Computed values

At the RPBE+D4 level, O diffusion along the metastable form of the coincidence interface of Mo(110) with two sheets of graphene (16:22 surface unit cell match, twist angle 6.2°, graphene strain -0.1% and -2.6%) (remark: the same calculation in r2SCAN missed its lab check; an idealized interface; its electronic state is unsure; its dispersion energy is unsure; some host atoms leave their sites in the lowest form; the clean interface may be only metastable) shows a ΔE_seg (reference: most stable solute site in bulk Mo, negative = segregation favored) of -3.92 eV.